First-principles data

Q: What does MACE-MPA-0 (machine-learned potential) give for the (100) surface of CeNi2Ge2 in I4/mmm (8.2 Å film)?
A: The E$_{surf}$ is 1.25 J m-2.

Task: estimate the PET-MAD-S 1.6 (machine-learned potential) result for the (10$\bar{1}$0) C$_{3}$V$_{2}$W surface in P$\bar{6}$2c (thickness t = 12.8 Å).
Answer: E$_{surf}$ 3.64 J m-2

Task: estimate the r²SCAN+rVV10 result for the (100) NbO$_{4}$V surface in Imm2 (thickness t = 6.0 Å) (remark: doubtful: it includes the strain energy of another functional's geometry).
Answer: E$_{surf}$ 0.59 J m-2

Q: What does MACE-MPA-0 (machine-learned potential) give for the (11$\bar{2}$0) AgCuLa$_{2}$Si$_{2}$ surface in P$\bar{6}$m2 (thickness t = 4.2 Å)?
A: The E$_{surf}$ is 1.02 J m-2.

Task: estimate the MACE-MPA-0 (machine-learned potential) result for a (010)-oriented surface of modderite (AsCo) (thickness t = 7.0 Å).
Answer: E$_{surf}$ 1.19 J m-2

Q: What does SevenNet-0 (machine-learned potential) give for the (110) surface of Pt3NiS4 in Pmmm (6.0 Å film)?
A: The E$_{surf}$ is 0.40 J m-2.

Task: estimate the DFT-PBEsol result for the (11$\bar{2}$0) In$_{3}$NiPd surface in P3m1 (thickness t = 4.4 Å).
Answer: E$_{surf}$ 1.02 J m-2

Task: estimate the DFT-PBEsol result for the (010) S$_{2}$SeTi$_{3}$ surface in Cm (thickness t = 8.2 Å).
Answer: E$_{surf}$ 1.76 J m-2

Task: estimate the SevenNet-l3i5 (machine-learned potential) result for the (110) tetragonal O$_{4}$PY surface (thickness t = 9.7 Å).
Answer: E$_{surf}$ 0.84 J m-2

Q: What does PET-OMat-S (machine-learned potential) give for the (100) Ag$_{2}$As$_{2}$Sr surface in P4/nmm (thickness t = 8.8 Å)?
A: The E$_{surf}$ is 0.61 J m-2.

Task: estimate the DFT-PBEsol result for the (010) CNNb$_{4}$ surface in P2$_{1}$/m (thickness t = 4.7 Å).
Answer: E$_{surf}$ 3.05 J m-2

Task: estimate the WC result for the (110) B2 TaW surface (thickness t = 4.6 Å) (remark: doubtful: it includes the strain energy of another functional's geometry).
Answer: E$_{surf}$ 3.10 J m-2

Task: estimate the PET-OMat-S (machine-learned potential) result for the (100) InN$_{4}$ScY$_{2}$ surface in I4/mmm (thickness t = 7.2 Å).
Answer: E$_{surf}$ 0.85 J m-2

Task: estimate the DFT-PBE result for the (001) surface of ZnSnO3 in C2/m (11.8 Å film).
Answer: E$_{surf}$ 0.60 J m-2

Task: estimate the PET-OMat-S (machine-learned potential) result for the (010) surface of PtNiGeSi in P21/m (7.0 Å film).
Answer: E$_{surf}$ 1.31 J m-2

Task: estimate the optB86b-vdW result for the (11$\bar{2}$0) ordered PbS$_{0.8}$Te$_{0.2}$ surface in R$\bar{3}$m (thickness t = 6.5 Å) (remark: doubtful: it includes the strain energy of another functional's geometry).
Answer: E$_{surf}$ 0.70 J m-2